Computed values

Task: estimate the HISS result for an O vacancy close to the interface of polar 4H-SiC surfaces with nitrided SiO2 (2.0 Å into the amorphous SiO2 from interface 1, the Si face, (0001), of 4H-SiC against nitrided SiO2, at a site bonded to 2 Si, Fermi level at the VBM of 4H-SiC, against O2 molecules) (remark: one site in one model; not checked against measurements).
Answer: formation energy (q = 0) 6.12 eV

Task: estimate the r²SCAN+rVV10 on rescaled r²SCAN geometries result for Cl trapped at a vacancy of Co in CoAl (cobalt aluminide) (Pm-3m) (chlorine with 8 Al and 5 Co in its coordination shell) (remark: not checked against measurements; run without spin, though r2SCAN would give the crystal moments; the small cell strains the interstitial, raising its energy).
Answer: vacancy trapping energy of interstitial chlorine neglecting zero-point energy (positive when trapping is favorable) 3.99 eV and Cl–vacancy binding energy (relative to interstitial Cl, positive for attraction, with r2SCAN ZPE correction) 4.04 eV